Calculated properties

DFT (r2SCAN) gives Ta3VO8 in Cm a net spin moment of 0.00 Bohr magnetons per atom.

DFT (r2SCAN) predicts that Ac2Ir in Pnma, orthorhombic has a mass density of 9.33 g/cc, a formation energy with respect to competing phases of -44 meV/atom, an atomisation energy per atom of 5.39 eV per atom and a DOS(E_F) of 0.60 per eV per atom.

r2SCAN, against HSE06's band edges predicts that Cd on Ga's site in Ga3AlP4 in I-42m has an acceptor level above the VBM of 0.22 eV and a depth of the defect's deepest level from the nearer band edge of 0.22 eV.

r2SCAN+rVV10 gives Ag12Zn11AuIn12Se36 in Cm a net spin moment of 0.00 Bohr magnetons per atom.